* monoclinic HfO2, Si_Hf–F_O complex, charge 0, spin 1/2, on the O site with 3 Hf at a mean 2.08 Å, about C1 symmetry, nucleus: O with 1 Si at 1.72 Å and 2 Hf at 2.12 to 2.13 Å, 1.72 Å from the atom with the most spin: HSE06 (remark: the sign means little, as η is near 1) ¹⁷O nuclear quadrupole coupling e²Qq/h -2.50 MHz, EFG asymmetry parameter η 0.92